First-principles data

the gas-phase reaction HfCpCl3 → HfCpCl2 + Cl
functional: PBE0-D3(BJ)
Hf-Cl bond length to the leaving ligand in the reactant: 2.337 Å
summed Wiberg-Mayer bond order to the departing ligand: 1.01
relaxed bond stiffness (inverse compliance) of the bond being cleaved: 229 N/m
atoms-in-molecules (AIM) charge on the leaving ligand in the reactant: -0.64 e
electronic bond dissociation energy without fragment relaxation: 526 kJ mol⁻¹

gas-phase reaction Hf(MeCp)Cl3 → Hf(MeCp)Cl2 + Cl
functional: PBE0-D3(BJ)
Hf-Cl bond length to the leaving ligand in the reactant: 2.342 Å
summed Wiberg-Mayer bond order to the departing ligand: 1.00
relaxed bond stiffness (inverse compliance) of the bond being cleaved: 225 N/m
atoms-in-molecules (AIM) charge on the leaving ligand in the reactant: -0.64 e
electronic bond dissociation energy without fragment relaxation: 526 kJ mol⁻¹

gas-phase reaction Hf(SiH3)Cl3 → Hf(SiH3)Cl2 + Cl
functional: PBE0-D3(BJ)
Hf-Cl bond length to the leaving ligand in the reactant: 2.300 Å
summed Wiberg-Mayer bond order to the departing ligand: 1.10
relaxed bond stiffness (inverse compliance) of the bond being cleaved: 259 N/m
atoms-in-molecules (AIM) charge on the leaving ligand in the reactant: -0.61 e
electronic bond dissociation energy without fragment relaxation: 546 kJ mol⁻¹